- Cs3Cl2Br(11-20) surface in P-3m1, no. 164, film thickness 12.4 Å: GGA-PBEsol surface energy 0.2 J/m2